CaCuSb (P63/mmc)
functional: r2SCAN
formation energy E_f of the most favorable swap defect between two different elements: 2.93 eV

Ta2CN (P4/mmm)
functional: r2SCAN
DFT-r2SCAN adsorption energy of atomic fluorine: -2.097 eV

orthorhombic ZnAlAsS (Pmn2_1, No. 31)
functional: HSE06
computed min. direct gap: 2.60 eV
computed band-gap energy (incl. SOC): 2.56 eV

tetragonal NiMn2N2 (110) surface (I4/mmm, No. 139)
functional: r2SCAN
remark: on (110), O next to Mn, H to Mn and N
kinetic barrier to dissociation of surface-bound H2O with the r2SCAN meta-GGA: 0.50 eV
H2O dissociation TS energy (r2SCAN): -0.065 eV

monoclinic AgOCN (P2_1/m, No. 11)
functional: the study of doping limits (r2SCAN+rVV10, against HSE06's band edges)
E_C − E_F at the n-type doping limit: 2.44 eV

Mg2Si2AsP3 (C2), (11-1) surface
functional: r2SCAN+rVV10
electron affinity (semilocal DFT): 4.07 eV
ionisation energy I at the semilocal level: 5.57 eV

monoclinic La2GeS5 (P2_1/c, No. 14)
functional: r2SCAN
ΔE_f: -1.77 eV/atom

A15 Ta3Au (Pm-3n)
functional: r2SCAN
remark: the magnetic order is undecided
site magnetic moment (max.): 0.07 μB
magnetic polarization J: 0.07 T
magnitude of the spin polarisation P at the Fermi energy: 2 %
min(E_non-FM) − E_FM: 1 meV per magnetic atom